DFT results

Crystal & Symmetry & Theory & Unscreened Drude plasma energy [eV] & ħω of the lowest plasmon [eV] & Solar absorptivity of the opaque material [%] & T_vis of a 10 nm film [%] & ⟨ε_2^inter⟩ (800–2500 nm) \\
\hline
VS & P-6m2 & r2SCAN meta-GGA & 3.90 & 22.72 & 47 & 21 & 27 \\